Computed values

| compound | space group | case | method | result |
|---|---|---|---|---|
| Sc$_{6}$O | P-31m | -3.6% biaxial strain in the (0001) plane, other dimensions held | MS1 | density of electronic states g(E) within roughly 0.2 eV on either side of the Fermi level 1.407 states/eV per atom; ΔE vs. the undeformed cell 35.01 meV/atom; average in-plane stress (tensile positive) -7.206 GPa |
| MoP2 | C2/m | - | DFT (LDA) | density of electronic states g(E) within roughly 0.2 eV on either side of the Fermi level 0.218 states/eV per atom |